Calculated properties

trigonal ZrHf2Se4Te2 (P3m1, #156)
functional: r2SCAN+rVV10+SOC
density of states within about 0.2 eV of the Fermi energy: 0.164 states/eV per atom

orthorhombic ordered TiTa0.5Nb1.5 (Cmmm, #65)
functional: HSE06
density of states within about 0.2 eV of the Fermi energy: 1.197 states/eV per atom
Voigt–Reuss–Hill shear modulus: 37.25 GPa
isotropic Young's modulus in the Voigt–Reuss–Hill (VRH) scheme: 103.3 GPa
isotropic Poisson ratio (VRH): 0.387
longitudinal sound velocity v_l (polycrystalline): 4.811 km/s
transverse acoustic velocity v_T in polycrystalline form: 2.068 km/s

orthorhombic YErC4 (Cmmm, #65), on the lattice of LaYC4
functional: PBEsol
density of states within about 0.2 eV of the Fermi energy: 1.324 states/eV per atom
spin polarization ratio near the Fermi energy: -81.64 %
max. atomic spin moment m_s: 2.463 μ_B

ReRhCoSi (F-43m), on the lattice of MnRhCoSi
functional: HISS
density of states within about 0.2 eV of the Fermi energy: 0.198 states/eV per atom
spin polarization ratio near the Fermi energy: 88.39 %
max. atomic spin moment m_s: 2.084 μ_B

trigonal Ge5Si2C (P3m1, #156), +1.5% uniaxial strain along [11-20], other dimensions held
functional: HISS
density of states within about 0.2 eV of the Fermi energy: 0.028 states/eV per atom
strain energy per atom: 2.402 meV per atom
longitudinal stress in uniaxial tension (+) or compression (−): 2.695 GPa

tetragonal Ru6ZnSi (P4/mmm, #123)
functional: PBEsol+SOC
density of states within about 0.2 eV of the Fermi energy: 1.087 states/eV per atom

rhombohedral Ti2GaN (R3m, #160)
functional: HSE06
density of states within about 0.2 eV of the Fermi energy: 0.333 states/eV per atom
mean Fermi velocity ⟨v_F⟩: 4.638 10⁵ m/s

IrGe2 (Fm-3m)
functional: rVV10
density of states within about 0.2 eV of the Fermi energy: 0.402 states/eV per atom
mean Fermi velocity ⟨v_F⟩: 7.312 10⁵ m/s

ZrPt2S2Te4 (P3m1), +2.25% biaxial strain in the (0001) plane
functional: r2SCAN+rVV10
density of states within about 0.2 eV of the Fermi energy: 0.433 states/eV per atom
strain energy per atom: 10.19 meV per atom
mean biaxial stress (tension positive): 3.006 GPa

tetragonal InNi2Sn (P4/mmm, #123)
functional: HSE06
density of states within about 0.2 eV of the Fermi energy: 0.214 states/eV per atom
mean Fermi velocity ⟨v_F⟩: 10.20 10⁵ m/s
Voigt–Reuss–Hill shear modulus: 37.89 GPa
isotropic Young's modulus in the Voigt–Reuss–Hill (VRH) scheme: 103.6 GPa
elastic stiffness c11: 184.4 GPa
elastic stiffness c12: 90.61 GPa

MgZr2Pd3 (P4/mmm)
functional: PBEsol
density of states within about 0.2 eV of the Fermi energy: 0.838 states/eV per atom
elastic stiffness c11: 117.9 GPa
elastic stiffness c12: 123.1 GPa
elastic stiffness c13: 115.7 GPa
elastic stiffness c33: 169.3 GPa
elastic stiffness c44: 42.89 GPa

trigonal CuAsS (P-3m1, #164), -2.4% biaxial strain in the (10-10) plane, other dimensions held
functional: r2SCAN+SOC
density of states within about 0.2 eV of the Fermi energy: 0.247 states/eV per atom
strain energy per atom: 12.99 meV per atom
mean biaxial stress (tension positive): -4.842 GPa

orthorhombic AgAl (Cmcm, #63)
functional: PBEsol
density of states within about 0.2 eV of the Fermi energy: 0.248 states/eV per atom
direction-averaged Drude plasma frequency: 7.875 eV
directionally averaged resistivity–mean free path product: 9.908 10⁻¹⁶ Ω m²

monoclinic PdNb2S4Se2 (C2/m, #12), +1% uniaxial strain along [010], other dimensions held
functional: r2SCAN+D3(BJ)
density of states within about 0.2 eV of the Fermi energy: 0.168 states/eV per atom
strain energy per atom: 1.021 meV per atom
longitudinal stress in uniaxial tension (+) or compression (−): 1.558 GPa

tetragonal CaAuHg3 (I4mm, #107)
functional: r²SCAN
density of states within about 0.2 eV of the Fermi energy: 0.427 states/eV per atom

hexagonal Nb2Si (P-62m, #189)
functional: HSE06
density of states within about 0.2 eV of the Fermi energy: 0.738 states/eV per atom